DFT results

| Crystal | System | Method | Remark | Result |
|---|---|---|---|---|
| pristine Pt(111) | reaction MoO2Cl2 → MoO2Cl* + Cl* at a full inhibitor layer of acetic acid (bound by AcOH → C2H3O2* + ½ H2; 7.2 per nm²), less one molecule per cell,, 1.67 nm² periodic slab model | optB88-vdW//r²SCAN+rVV10 | not checked against measurements; includes a rearrangement of the surface; the inhibitors move aside, over an unknown barrier | reaction energy with the products still adsorbed, referenced to the separated reactants -0.76 eV |
| pristine Ru(0001) | reaction [C6H12BO2]* + Ru(tmm)(CO)3 → [C6H12BO2]Ru(tmm)(CO)2* + CO (Ru(tmm)(CO)3 = tricarbonyl(trimethylenemethane)ruthenium) at a full inhibitor layer of pinacolborane (bound by HBpin → BC6H12O2* + ½ H2; 2.5 per nm²), 1.57 nm² periodic slab model | r²SCAN+rVV10 | not checked against measurements; a structure isn't fully relaxed; from a constrained structure, not a true saddle | energy of the transition state with respect to the separated reactants 2.79 eV; activation barrier from the adsorbed state 3.29 eV |
| pristine W(110) | (cyclopentadienyl)tris(dimethylamido)hafnium adsorbed on a full inhibitor layer of (dimethylamino)dimethyl(octyl)silane (bound by SiMe2(nOct)(NMe2) → SiC11H26N* + CH3*; 1.3 per nm²), lateral cell area 1.48 nm², under 10 Pa of gas | transition-state theory on optB88-vdW//r²SCAN+rVV10 | not checked against measurements; with estimated vibrations | log10 θ_eq of the intact molecule at 250 °C, neglecting reactions -4.5 |
| methylated amorphous SiO2 with 2.8 Si-CH3/nm² and 1.4 OH/nm² (model of SiOCH) | reaction O-H* + Ru(acac)3 → O-Ru(acac)2* + Hacac (Ru(acac)3 = tris(acetylacetonato)ruthenium) at a full inhibitor layer of (dimethylamino)trimethylsilane (bound by SiMe3(NMe2) + H* → SiC3H9* + C2H7N; 0.7 per nm²), lateral cell area 1.45 nm², under 10 Pa of gas | transition-state theory on r²SCAN+rVV10 | not checked against measurements; one patch of a glass that a learned potential made; the separated products may be too high; the slab may have a lower form; with estimated vibrations | log10(A_des / s⁻¹) for the gaseous product at 250 °C 19.5; 250 °C desorption rate constant of the gaseous product, as log10(k/s⁻¹) 12.7 |
| a-Si2N2O with NH2, OH and NH surface densities of 1.7, 3.4 and 3.4 nm⁻² | bis(ethylcyclopentadienyl)ruthenium adsorbed on a full inhibitor layer of (dimethylamino)trimethylsilane (bound by SiMe3(NMe2) + H* → SiC3H9* + C2H7N; 2.5 per nm²), less one molecule per cell,, 1.18 nm² periodic slab model | r²SCAN+rVV10 | not checked against measurements; one patch of a glass that a learned potential made; the slab has a lower form | adsorption energy for molecular (undissociated) adsorption, negative if favorable -0.78 eV |
| hydroxylated (0001) face of hexagonal wurtzite ZnO with OH in bridging positions at 5.6 groups per nm² | reaction HfCl4 → HfCl3* + Cl* at a full inhibitor layer of (dimethylamino)trimethylsilane (bound by SiMe3(NMe2) + H* → SiC3H9* + C2H7N; 2.8 per nm²), 1.44 nm² periodic slab model | ωB97M-V//r²SCAN+rVV10 | not checked against measurements; a product has no bond to the surface, and might desorb; a surface atom is drawn up, over an unknown barrier; the polar slab has an unscreened field | reaction energy with the products still adsorbed, referenced to the separated reactants -0.76 eV |
| Cu2O(100) with bridging OH at an areal density of 5.6/nm², standing in for copper's native oxide | reaction Ru(cymene)(chd) → C16H21Ru* + H* (by C-H scission, and then H2O leaves to the gas, taking the surface's OH with it; Ru(cymene)(chd) = (1,3-cyclohexadiene)(p-cymene)ruthenium), 1.43 nm² periodic slab model | optB88-vdW//r²SCAN+rVV10 | not checked against measurements; the gaseous product is hardly bound there | reaction energy with the products still adsorbed, referenced to the separated reactants 0.10 eV |
| non-crystalline HfO2 with 6.7 surface OH groups per square nanometer | tetraisopropoxohafnium adsorbed on a full inhibitor layer of aniline (bound by aniline + OH* → C6H6N* + H2O; 4.2 per nm²), less one molecule per cell,, 1.19 nm² periodic slab model | transition-state theory on optB88-vdW//r²SCAN+rVV10 | not checked against measurements; crowded by its periodic images; one patch of a glass that a learned potential made; with estimated vibrations | Arrhenius parameter E_a of molecular desorption at 250 °C 1.30 eV; 150 °C rate constant for desorption as the intact molecule, as log10(k/s⁻¹) 4.4; 250 °C rate constant for desorption as the intact molecule, as log10(k/s⁻¹) 7.3; 350 °C rate constant for desorption as the intact molecule, as log10(k/s⁻¹) 9.3 |
| amorphous Al2O3 surface with an OH density of 7.2 nm⁻² and chemisorbed O-Co(CO)2* formed when CoCp(CO)2 reacts at O-H* and releases CpH | reaction Co(CO)2* + H2 → CoH(CO)2* + H* (with that H on an atom that held the fragment), 1.11 nm² periodic slab model | rev-vdW-DF2//r²SCAN+rVV10 | not checked against measurements; one patch of a glass that a learned potential made; the slab has a lower form | activation barrier from the adsorbed state 0.87 eV; energy of the transition state with respect to the separated reactants 0.79 eV; reaction energy with the products still adsorbed, referenced to the separated reactants 0.32 eV |
| Si(100)-(2×1):OH,H (one pair per dimer, OH confined to one side of the dimer row) | reaction Si-H* + Ru(tmm)(CO)3 → Si-Ru(CO)3(tmm·H)* (Ru(tmm)(CO)3 = tricarbonyl(trimethylenemethane)ruthenium), lateral cell area 1.18 nm², under 10 Pa of gas | transition-state theory on ωB97M-V//r²SCAN+rVV10 | r2SCAN+rVV10 missed its lab check on sticking probabilities; from a constrained structure, not a true saddle; with estimated vibrations | log10[k(250 °C)/s⁻¹] for the adsorbed precursor state reacting -6.0 |
| bare TiC(100) | reaction Hf(NMe2)4 → C8H23HfN4* + H* (by C-H scission; Hf(NMe2)4 = tetrakis(dimethylamido)hafnium), 1.21 nm² cell | r²SCAN+rVV10 | not checked against measurements | reaction energy with the products still adsorbed, referenced to the separated reactants -1.94 eV |
| OH/H-terminated Si0.5Ge0.5(100) (Si-OH and Ge-H on every dimer, alternating from side to side along the row) | reaction Ge-H* + MoO2Cl2 → Ge-MoO2Cl* + HCl, 1.22 nm² periodic slab model | HSE06-D3(BJ)//r²SCAN+rVV10 | r2SCAN+rVV10 missed its lab check on barriers; a lower path may exist; one random arrangement of the alloy | energy of the transition state with respect to the separated reactants 0.11 eV |
| wurtzite-type CoO(0001) surface with a bridging OH coverage of 5.7 nm⁻² (model of the native oxide of Co) | HfCl4 adsorbed on a full inhibitor layer of butylphosphonic acid (bound by BuPO3H2 → PC4H10O3* + H*; 2.8 per nm²), less one molecule per cell,, lateral cell area 1.40 nm², under 10 Pa of gas | transition-state theory on HSE06-D3(BJ)//r²SCAN+rVV10 | not checked against measurements; with estimated vibrations | log10 θ_eq of the intact molecule at 250 °C, neglecting reactions 0.0 |
| pristine Mo(110) | reaction [C4H7O]* + MoCl5 → Cl* + [C4H7O]MoCl4* at a full inhibitor layer of butanal (bound by butanal → C4H7O* + ½ H2; 5.9 per nm²), less one molecule per cell,, lateral cell area 1.54 nm², under 10 Pa of gas | transition-state theory on optB88-vdW//r²SCAN+rVV10 | not checked against measurements; each molecule is taken to wait as the bound ion; from a constrained structure, not a true saddle; the adsorbed precursor is ionized, so this holds only at about one per cell; the rate leaves out the wait in a deeper state, so may be far too fast; the top may be a constrained point on the way into the layer; with estimated vibrations | log10[k(400 °C)/s⁻¹] for the adsorbed precursor state reacting 8.2 |
| amorphous Si3N4 with 4.3 NH2 and 4.3 NH per nm² | reaction N-H* + Hf(NMe2)4 → N-Hf(NMe2)3* + HNMe2 (Hf(NMe2)4 = tetrakis(dimethylamido)hafnium) at a full inhibitor layer of pinacolborane (bound by HBpin + H* → BC6H12O2* + H2; 1.7 per nm²), less one molecule per cell,, 1.16 nm² cell, gas at 10 Pa | transition-state theory on rev-vdW-DF2//r²SCAN+rVV10 | not checked against measurements; crowded by its periodic images; its edge-sharing tetrahedra may be unusually reactive; one patch of a glass that a learned potential made; the slab has a lower form; with estimated vibrations | k_B T² d ln k/dT for the reaction from the adsorbed state at 250 °C 0.19 eV; log10[k(250 °C)/s⁻¹] for the adsorbed precursor state reacting 11.3 |
| clean TiN(100) surface | reaction Mn(EtCp)2 → C14H17Mn* + H* (by C-H scission, on the surface's metal atoms; Mn(EtCp)2 = bis(ethylcyclopentadienyl)manganese), 1.16 nm² periodic slab model | rev-vdW-DF2//r²SCAN+rVV10 | r2SCAN+rVV10 missed its lab check on barriers; crowded by its periodic images; the adsorbed molecule has a nearly broken bond | activation barrier from the adsorbed state -0.27 eV |